r2SCAN with half a core hole predicts that an O atom (neighbours Ga at 1.89 Å (which has 6 O), In at 2.23 Å (6 O), In at 2.26 Å (6 O), In at 2.28 Å (4 O); 3.51 Å from the defect) at an O vacancy (charge 0; the missing O was bonded to 2 In and 2 Ga; nearest metals In at 1.7 Å, Ga at 1.7 Å, In at 2.1 Å, Ga at 2.9 Å and Ga at 3.6 Å) in amorphous InGaO_x (In/Ga = 2/1) (1 eV broadening, energy scale calibrated to ZnO's measured peak) (remark: not checked against measurements; a learned potential made the glass; includes a lasting rearrangement of the glass) has an O K-edge absorption cross section at the 1st of 3 peaks of 1.27 Mb, a σ_peak (O K-edge, 2nd of 3 peaks) of 0.84 Mb and an O K-edge NEXAFS cross section at the 3rd of 3 maxima of 1.01 Mb.
rev-vdW-DF2 gives an ordered monolayer of the amine C10H6F17N (R-NH2 → RNH2*, R = 1H,1H,2H,2H-perfluorodecyl) on clean GaN(101̄0) surface (2.03 molecules per nm², 1 per cell) (remark: protons moved, so the layer isn't quite the equation's product) a tail gauche bond count of 0 per cell, an average number of bonds anchoring the adsorbate to the surface of 1 per molecule and an adsorbate nitrogen to surface gallium bond length of 1.90 Å.
r²SCAN gives cleavage along the (112̄0) plane of hexagonal Mg (space group P6₃/mmc, hexagonal) (remark: this method missed its lab check; leaves out plastic flow and lattice trapping) a lowest mode-I Griffith critical stress intensity K_G among all crack-front directions of 0.311 MPa m^0.5 and a highest mode-I Griffith critical stress intensity K_G among all crack-front directions of 0.319 MPa m^0.5.
B3LYP-D4/C-PCM gives the first transition state in the aqueous cleavage of the Si-O bond of Si(OH)3-OC2H5 (a cluster model of deposited SiO2) by HF with H3O⁺ (3 further explicit waters, etchant at 1 mol/L, its parts already together, associative path; at this point: Si-F forms and 3 H transfers) a length of the Si–O bond to the leaving group of 1.692 Å, an imaginary frequency magnitude of 193 cm⁻¹, a Si-F distance (forming bond) of 2.242 Å and an angle between the incoming and leaving groups at the reaction center of 177 degrees.
r²SCAN predicts that cubic BAs (space group F4̄3m, cubic) (under a constant hydrostatic pressure of 4 GPa, in shear on (111) along [11-2], other stresses relaxed, stress and strain counted from the hydrostatic state) has a Cauchy shear stress at 1.4% shear strain of 1.75 GPa, a Cauchy shear stress at 3.5% shear strain of 4.25 GPa, a Cauchy shear stress at 7% shear strain of 8.08 GPa, a Cauchy shear stress at 10.5% shear strain of 11.4 GPa, a Cauchy shear stress at 14% shear strain of 14.1 GPa and a Cauchy shear stress at 17.5% shear strain of 16.0 GPa.
r²SCAN predicts that a free-standing 0.47 nm diameter [110] nanowire of Al3Ti (space group I4/mmm) (D022 structure, 6 atoms per repeat, as Al4Ti2, 300 K, current along the wire) (remark: not checked against measurements; partly reconstructed from the ideal cut; magnetic here, unlike the bulk, perhaps spuriously; another spin state competes; gapped, so only thermal carriers conduct and the value is very unsure) has a ballistic Landauer conductance of 0.0040 G₀, a ballistic electrical conductance divided by cross-section area of 0.0018 ×10¹⁵ S/m², an area-normalized ballistic conductance relative to bulk of 0.0036 and a relative conductivity σ/σ_bulk (constant-τ approximation, same τ for both) of 0.0010.
r2SCAN+rVV10 gives a free-standing Hf₀.₅Zr₀.₅O₂ slab (parent phase: tetragonal P42/nmc, orientation: (101), cation layers: 6) (indexed on a 3.6 × 3.6 × 5.2 Å cell, Hf and Zr in alternate planes, bare, doped with 1 Be for Hf and 1 O vacancy per 45 Å² cell, dopants in the outermost cation layer) (remark: not checked against measurements; the doped film is only metastable) an average effective coordination number (ECN) of beryllium atoms of 3.0, an average bond length around beryllium of 1.565 Å, an average Bader charge of Be of 1.73 e, a distance from the O vacancy to the nearest Be atom of 3.34 Å and an average change in bond vectors far from the dopants of 0.01 Å.
optB88-vdW//rev-vdW-DF2 gives the reaction N2H4* + F* → NH2NH* + HF* on Hf/N-terminated HfN(100) (remark: the same calculation in rev-vdW-DF2 missed its lab check; freeing the products takes more than this barrier; a lower minimum lies just before the saddle; probably too high; no saddle, and the path may rise further; a reactant or product has no intact minimum) a ΔE_max of the proposed path vs. separately adsorbed reactants of 1.48 eV.
HSE06 on r2SCAN geometries predicts that interstitial Cu at the Ga core of the perfect 60° dislocation in GaAs (space group F-43m) (Burgers vector 1/2⟨110⟩, line along ⟨110⟩, glide plane (111), core structure: glide set, with a 5/7 ring and a single period, one defect per 16.0 Å of line) (remark: not checked against measurements; includes the potential of a charged line, which depends on the cell) has a charge transition level ε(+1/0) at the dislocation core, relative to the bulk VBM of 0.57 eV and a charge transition level ε(0/-1) at the dislocation core, relative to the bulk VBM of 0.61 eV.
r²SCAN predicts that an In atom (bonded to 6 O; 2.88 Å from the defect) at interstitial H (charge -1; as a hydroxyl; nearest metals In at 2.6 Å, In at 2.7 Å, In at 2.7 Å, In at 2.8 Å and In at 2.9 Å) in am-In₂O₃ (remark: such values missed their lab check, which had only other elements; a learned potential made the glass; it may ionize in a larger cell; metals trap two of the electrons, and in HSE06 such forms are almost never as stable as charge +1; includes a lasting rearrangement of the glass) has a ¹¹⁵In quadrupole coupling C_Q (eQV_zz/h) of -181 MHz and an EFG asymmetry parameter η of 0.76.
LAK on r2SCAN geometries gives a Zn atom (bonded to 4 O; 3.41 Å from the defect) at an O vacancy (charge 0; the missing O was bonded to 1 Ga and 3 Zn; nearest metals Zn at 1.4 Å, Zn at 1.8 Å, Zn at 1.9 Å, Ga at 3.0 Å and Zn at 3.4 Å) in amorphous GaZnO_x (Ga/Zn = 1/5) (remark: such values missed their lab check; a learned potential made the glass; includes a lasting rearrangement of the glass) a ⁶⁷Zn NQCC (C_Q) of 31.7 MHz.
r2SCAN with semicore states predicts that an O atom (bonded to 2 In, 1 Ga and 1 Zn at 1.92 to 2.25 Å) in amorphous In-Ga-Zn oxide (In:Ga:Zn = 4:1:1) (defect-free, quenched sample 7) (remark: such values missed their lab check; a learned potential made the glass) has a ¹⁷O C_Q of -2.36 MHz.
r2SCAN+rVV10//rev-vdW-DF2 predicts that atomic F adsorbed on Ru/Si-terminated CsCl-type RuSi(110) precovered with 14.4 Ru per nm² (0.97 nm² cell) (remark: the same calculation in rev-vdW-DF2 missed its lab check on clean surfaces; the surface itself rearranges; the program warned about an electronic state) has an adsorbate binding energy (negative = attractive) of -4.97 eV and a ΔΔE_ads vs. clean surface (positive = weaker binding) of -0.46 eV.
r2SCAN+rVV10//rev-vdW-DF2 gives the reaction NH* → H* + N* on Al/Cu-terminated θ-CuAl2(101) (remark: the same calculation in rev-vdW-DF2 missed its lab check) an E_a from the adsorbed reactant of 1.45 eV.
harmonic transition-state theory on rev-vdW-DF2 gives the reaction HCOOH* → HCOO* + H* on Ir(111) precovered with 1.9 acac per nm² (1.61 nm² cell, acac: acetylacetonate) (remark: this method missed its lab check on clean surfaces' barriers) a log10 of the forward rate constant in s⁻¹ at 200 °C of 10.5, a log10 of the forward rate constant in s⁻¹ at 300 °C of 10.9, a log10 of the forward rate constant in s⁻¹ at 400 °C of 11.2 and a log₁₀(k_−1/s⁻¹), reverse step, per site with θ = 1 for each reacting adsorbate, T = 300 °C of 5.3.
harmonic transition-state theory on optB88-vdW//rev-vdW-DF2 predicts that the reaction Hf(CH3O)(MeCp)2(CH3)* + H* → Hf(CH3O)(MeCp)2* + CH4* on Si-terminated HfSi(210) (axes b < c < a) (remark: the same calculation in rev-vdW-DF2 missed its lab check on barriers) has a log10(k_f/s⁻¹) at 200 °C, per site at unit coverages of -5.2, a log10(k_f/s⁻¹) at 300 °C, per site at unit coverages of -1.7, a log10(k_f/s⁻¹) at 400 °C, per site at unit coverages of 0.7 and a log₁₀(k_−1/s⁻¹), reverse step, per site with θ = 1 for each reacting adsorbate, T = 300 °C of -10.1.